DFT results

crystal; method; nearest-neighbour distance to Al at the preferred adsorption site [angstrom]; adatom height at the lowest-energy site, relative to the outermost atom of the clean surface [angstrom]; adatom local spin magnetic moment, magnitude, by Hirshfeld analysis at the energetically most favourable site [μ_B]; E_hcp − E_fcc [eV]
isolated Ag adatom on strained Al(111) (in-plane εxx = εyy = −1.5%); r²SCAN+rVV10; 2.59; 1.95; 0.00; 0.012